Calculated properties

formula & space group & system & functional & remark & result \\
\hline
monoclinic zirconia & P2$_1$/c & Pd-on-Zr substitution, charge -1, spin 1/2, about C1 symmetry, nucleus: Zr with 7 O at 2.00 to 2.32 Å, 3.94 Å from the atom with the most spin & PBEsol on HSE06 geometries & - & Voronoi spin population of the atom 0.015 electrons \\
TaCl on Al-terminated Al$_3$Ta(110) with 17.2 preadsorbed Al atoms per nm² & - & 1.4 nm² of surface per periodic cell & optB88-vdW//rev-vdW-DF2 & the same calculation in rev-vdW-DF2 missed its lab check on clean surfaces; the surface itself rearranges & reaction energy of formation from solid tantalum, gaseous HCl and gaseous H$_2$ -0.76 eV; adsorption energy penalty vs. the clean surface (positive = weaker binding) -0.44 eV \\
Cl_S-doped wurtzite CdS (P63mc, 2.78% of S sites, 5.5×10²⁰ cm⁻³) & - & neutral dopants in a periodic supercell, lattice constants fixed at the undoped r2SCAN+rVV10 values, without SOC & LAK on r2SCAN geometries & the same calculation in HSE06 missed its lab check & theoretical change in the gap between the host-like VBM and CBM on doping -0.034 eV \\
interstitial B near the Si$_4$O$_5$N$_2$/Si(001) interface & - & 0.5 Å into the amorphous Si4O5N2 from interface 2, bonded to 1 O + 2 Si at charge +1, bonded to 1 N + 1 O + 1 Si at charge -1 & HISS & one site in one model; one charge is only metastable; its depth differs with its charge; the same calculation in HSE06 missed its lab check & +1/0 trap level above the silicon valence band edge 1.44 eV \\
Cl diffusion along the Σ17 (410)[001] symmetric tilt grain boundary in fcc Cu & - & - & DFT (PBEsol) & the same calculation in r2SCAN missed its lab check & migration energy of the Cl–vacancy pair on Cu sites along [001] 1.18 eV; migration energy of the Cl–vacancy pair on Cu sites along [1$\bar{4}$0] 1.68 eV; Cl interstitial/interstitialcy migration energy, [1$\bar{4}$0] direction 1.29 eV \\
thermally activated ALD of Pt on platinum (111) with a Pt(CH$_3$)$_2$(η⁴-1,5-cod) half-cycle followed by the H$_2$ half-cycle & - & doses: 10 Pa for 2 s then 100 Pa for 10 s, with 5 s purges, cod: 1,5-cyclooctadiene & a mean-field microkinetic model on optB88-vdW//rev-vdW-DF2 (worse than guessing on published processes) & this model missed its lab check; the precursor already loosens a ligand as it lands; the model has no sink for the precursor's carbon, so any that stays limits growth; self-limited growth, with solid C favoured & net Pt gain per ALD cycle at a substrate temperature of 400 °C 1.1 atoms/nm² \\
the aqueous cleavage of the Mo-N bond of MoO2(OH)-NHMoO2OH (a cluster model of the oxidised surface of a nitride of Mo) by H2O2 (keeping its O-O bond) & - & 3 further explicit waters, etchant at 1 mol/L, a path on which the metal first binds the new group & ωB97M-V/C-PCM//B3LYP-D4 & this method missed its lab check; the metal has fewer neighbors than in many solids, so may react far more easily than its film; the metal may hold too few waters; ωB97M-V's barriers on metals are below measured ones; forms with a further bridge, which can be much lower, were left out & largest free energy barrier at 25 °C measured from the reactants or any preceding minimum 34.8 kJ mol⁻¹; common logarithm of the transition-state theory (TST) rate per bond per second in 1 molar etchant at 25 °C 6.7 \\
Si–Ge bond cleavage in SiH(GeH$_3$)(OH)-GeH$_3$ (a cluster model of SiGe) by NH$_2$O⁻ in aqueous solution & - & associative pathway, 3 additional explicit waters, etchant concentration 1 mol/L & r2SCAN-D4/SMD//B3LYP-D4 & this method missed its lab check; the change with temperature is unreliable; ωB97M-V's barriers for Ge and SiGe are far above those from measured etch rates & common logarithm of the transition-state theory (TST) rate per bond per second in 1 molar etchant at 80 °C 7.2 \\
tungsten trioxide & P2$_1$/c & Ar interstitial defect & r2SCAN with HSE06 band edges & a lower state may be missing; the carriers may be the host's own; a further charge may be stable & sole stable charge state 0.00 e \\
HfO2 & Pca21 & Si on Hf's site next to Ta on Hf's site, in its lowest form at each charge & DFT (r2SCAN) & the supercell may bias an open shell's anisotropy; not checked against measurements & dE_f/dε_∥ ((001) biaxial strain, tension positive, charge state -2, E$_F$ = E$_{VBM}$) -170 meV/%; rate of change of formation energy with axial tensile strain, stress applied along [100] only, charge -2, electron chemical potential at the valence band maximum -41 meV/% \\
aqueous-phase association [ReO$_3$(OH)(H$_2$O)] + C$_2$H$_2$O$_4$ ⇌ [ReO$_3$(C$_2$HO$_4$)(H$_2$O)$_2$] & - & ligand, in any protonation state: oxalate & PBE0-D3(BJ)/SMD//B3LYP-D4 with no outer waters & not checked against measurements, and ωB97M-V/SMD's mean absolute error on binding constants is 9.3 log units & log K value for the reaction at 25 °C -3.6 \\
amorphous InGa$_3$Zn$_2$O$_8$ capped with amorphous HfO$_2$ & - & Ga atom (bonded to 4 O at 1.79 to 1.92 Å; 2.3 Å from the defect's centre; 2.0 Å into the amorphous InGa3Zn2O8 from the interface) at an O vacancy with added 2 F (charge 0; 2.4 Å into the amorphous InGa3Zn2O8 from the interface) in a stack & HSE06 ΔSCF & atoms' shifts narrowly missed their lab check; one small model of the interface & Ga 2p core-level shift relative to the same atom in the defect-free structure 0.36 eV \\
Be dissolved interstitially in low-k organosilicate glass (SiCOH) with two CH3 groups for every three Si & - & total charge +1, E$_F$ halfway between the band edges, sample mean over cells with the metal at each cell's lowest-energy site & DFT (r2SCAN) & not checked against measurements; the glass is a bond-switching model & E$_{sol}$ vs. bulk Be 2.02 eV; solution energy relative to a free Be atom -1.78 eV \\
parallel bilayer of CdI2-type ZnBr2 on ZrS2 in AbC CaB stacking & - & anion positions in capital letters, lowest plane first, strained to remove the lattice mismatch & DFT (LDA) & not checked against measurements & total energy referenced to the AbC AbC stacking order 54.38 meV per unit cell; interlayer separation measured between the facing planes of atoms 3.541 Å; potential step ΔV (upper minus lower vacuum) 183.5 mV \\
β-Si$_3$N$_4$(0001) with surface densities of 6.0 nm⁻² for NH$_2$ and 6.0 nm⁻² for NH & - & band of the bend of NH bonded to two Si (mixed with the antisymmetric Si-N stretch of NH bonded to two Si; the higher in wavenumber of 2 such; 2 modes per cell) at the reacting site after the step N-H* + HfCl4 → N-HfCl3* + HCl, cell covering 1.5 square nanometres & r2SCAN+rVV10 & such values missed their lab check in r2SCAN+rVV10; the product may have lower forms & lowest harmonic frequency in the band 1157 1/cm; harmonic vibrational frequency of the band's highest mode 1172 1/cm \\
boron nitride & F$\bar{4}$3m & interstitial Ge ($\mathrm{Ge_{i}}$) diffusion, path: the lowest for long-range travel, charge +2 & DFT (r2SCAN) & a rival form or path lies close; not checked against measurements & ΔP$_{min}$, lowest principal value of the transition-state elastic dipole tensor less the orientational average of the ground-state one (P > 0 for expansion) -30.2 eV; intermediate principal value of the saddle-point elastic dipole tensor relative to the orientation-averaged ground state (positive = expansive) -6.1 eV; maximum eigenvalue of the elastic dipole difference P$_{saddle}$ − ⟨P$_{gs}$⟩, with ⟨ ⟩ the average over orientations (positive = expansive) 37.6 eV \\